Simulation summary

Calculations on the reaction Rh(EtCp)(chd)* → Rh(chd)* + (EtCp)* on Rh(211) precovered with 1.1 (EtCp) per nm² (1.78 nm² cell, chd: 1,3-cyclohexadiene) with rev-vdW-DF2 (remark: this method missed its lab check on clean surfaces' barriers; DFT didn't follow the whole path) yield an apparent activation barrier, referenced to the gas-phase reactant of -3.13 eV.
With HISS, we obtain for a germanium vacancy near the interface of SiO2 with the (001) surface of relaxed Si0.25Ge0.75 (9.0 Å deep in Si0.25Ge0.75 from interface 2, site coordinated by 3 Ge and 1 Si) (remark: one site in one model; not converged with the cell's size; the same calculation in HSE06 missed its lab check) an effective correlation energy U (negative for negative-U behavior), charge state -3 of 0.48 eV.